| formula | symmetry | case | theory | E_f [eV] |
|---|---|---|---|---|
| BaMg8Al4 | I4/mmm | neutral Al-on-Mg antisite (10-fold site), 52-atom cell, from the pure elements | DFT-PBEsol | -0.03 |